According to r2SCAN+U, WPO5 (P212121) has an elastic tensor component C11 of 97.0 GPa, an elastic tensor component C12 of 28.6 GPa, an elastic tensor component C13 of 20.2 GPa, an elastic tensor component C22 of 271 GPa, an elastic tensor component C23 of 71.3 GPa and an elastic tensor component C33 of 85.7 GPa.

According to r2SCAN, monoclinic AgSnGeO5 (C2/c, monoclinic) has a Ge–O nearest-neighbor distance of 1.74 Å, a Sn–O nearest-neighbor distance of 2.04 Å and an Ag–O nearest-neighbor distance of 2.12 Å.

At the r2SCAN level, trigonal TlOs(PO4)2 (P-3, trigonal) shows a 6s-projected electron count per Tl site in the occupied bands of 2.0, a band center ε_6s − E_VBM of occupied Tl states of -2.46 eV, a 6p-projected electron count per Tl site in the occupied bands of 0.4, a band center ε_6p − E_VBM of occupied Tl states of -3.26 eV, a 5d-projected electron count per Os site in the occupied bands of 5.3 and a band center ε_5d − E_VBM of occupied Os states of -4.61 eV.

At the r2SCAN level, Mg2Pd2Si3 (C2/m) shows a reflectance at 450 nm of 55 %, a reflectance at 550 nm of 54 %, a reflectance at 633 nm of 53 % and a reflectance at 650 nm of 54 %.

At the r2SCAN level, CaBi3Ru4O14 (C2) shows an electronic density of states at the Fermi level N(EF) of 0.21 per eV per atom.

At the r2SCAN level, orthorhombic YPt2Zn3 (Immm, orthorhombic) shows a shortest Zn–Zn distance of 2.45 Å, a Pt–Zn nearest-neighbor distance of 2.52 Å and an Y–Pt nearest-neighbor distance of 2.96 Å.

According to r2SCAN, tetragonal V2CuAl (P4/mmm, tetragonal) has a worst-axis resistivity scaling figure of merit ρ0 × λ of 18.1 ×10⁻¹⁶ Ω m².

At the r2SCAN level, orthorhombic Al2CrS4 (Imma, orthorhombic) shows a worst-axis resistivity scaling figure of merit ρ0 × λ of 395 ×10⁻¹⁶ Ω m².

At the r2SCAN+rVV10 level, monoclinic Y5AsSe5 (C2/m, monoclinic) shows a mean Bader charge on yttrium atoms of 1.83 e, a mean Bader charge on arsenic atoms of -1.98 e and a mean Bader charge on selenium atoms of -1.43 e.

At the r2SCAN level, B2 AgF shows an imaginary part of the interband dielectric function at 0.5 eV of 0.00, an imaginary part of the interband dielectric function at 0.75 eV of 0.01, an imaginary part of the interband dielectric function at 1 eV of 0.38, an imaginary part of the interband dielectric function at 1.25 eV of 0.83, an imaginary part of the interband dielectric function at 1.5 eV of 1.1 and an imaginary part of the interband dielectric function at 2 eV of 1.4.

According to r2SCAN, Hf4Ir3Zn (I4/mmm) has an elastic tensor component C11 of 268 GPa, an elastic tensor component C12 of 111 GPa, an elastic tensor component C13 of 129 GPa, an elastic tensor component C33 of 204 GPa, an elastic tensor component C44 of 44.9 GPa and an elastic tensor component C66 of 54.6 GPa.

According to r2SCAN+rVV10, monoclinic NbSBr3 (C2/c, monoclinic) has an effective mass of holes at an angle of 20° to [10−1] of 1.5 m_0, an effective mass of holes at an angle of 15° to [101] of 2.6 m_0 and a mh* along b of 2.8 m_0.